{"compound": "tetragonal NbAu", "space_group": "P4/mmm", "system": "-1% biaxial strain in the (001) plane", "method": "DFT-r2SCAN", "lattice constant a [Å]": 2.851, "lattice constant c [Å]": 4.248, "density [g/cm³]": 13.94, "mean distance to the nearest neighbour [Å]": 2.851, "shortest distance from Nb to its first shell of neighbours [Å]": 2.851, "longest distance from Nb to its first shell of neighbours [Å]": 2.929}